Task: estimate the r²SCAN result for a sheet of InGe2SbS5 (+3.6% biaxial strain in its plane) (remark: doubtful).
Answer: E_vac − E_VBM 5.87 eV

Q: What does r²SCAN give for an atomically thin sheet of Sn3Se4S2 (εyy = +2%, other strain components zero, y in-plane and ⊥ shortest lattice vector)?
A: The E_vac − E_VBM is 6.63 eV.

Q: What does PBE give for an atomically thin sheet of Al2TeSe (biaxial strain ε∥ = +2%) (remark: doubtful)?
A: The E_vac − E_VBM is 5.47 eV.

Q: What does r²SCAN give for an atomically thin sheet of InSbSeTe2?
A: The E_vac − E_VBM is 5.65 eV.

Task: estimate the PBEsol result for an atomically thin sheet of SnSSe (remark: doubtful).
Answer: E_vac − E_VBM 6.31 eV

Task: estimate the LDA result for an atomically thin sheet of Hg3AsSe4I (biaxial strain ε∥ = +0.5%) (remark: doubtful).
Answer: E_vac − E_VBM 5.80 eV

Task: estimate the PBE result for an atomically thin sheet of PbO (biaxial strain ε∥ = +1%).
Answer: E_vac − E_VBM 4.46 eV

Task: estimate the PBEsol+D3 result for an atomically thin sheet of GaSe.
Answer: E_vac − E_VBM 5.78 eV

Task: estimate the PBE result for an atomically thin sheet of Ga2SeS (remark: doubtful).
Answer: E_vac − E_VBM 5.97 eV

Q: What does PBEsol give for an atomically thin sheet of WTe2 (uniaxial strain of -1.6% in the sheet plane, transverse to the shortest primitive vector)?
A: The E_vac − E_VBM is 4.74 eV.

Q: What does HSEsol give for an atomically thin sheet of CrBr3?
A: The E_vac − E_VBM is 7.53 eV.

Q: What does PBEsol give for an atomically thin sheet of W2SSe3 (εyy = +3%, other strain components zero, y in-plane and ⊥ shortest lattice vector) (remark: doubtful)?
A: The E_vac − E_VBM is 5.11 eV.

Q: What does HSE06@PBE give for a sheet of Sn2Pb2S3Te (remark: doubtful)?
A: The E_vac − E_VBM is 3.13 eV.

Q: What does HSE06 give for an atomically thin sheet of BiSbSeTe2?
A: The E_vac − E_VBM is 5.34 eV.

Q: What does PBEsol give for an atomically thin sheet of GaS?
A: The E_vac − E_VBM is 6.25 eV.

Task: estimate the LDA result for an atomically thin sheet of ZrS3.
Answer: E_vac − E_VBM 6.11 eV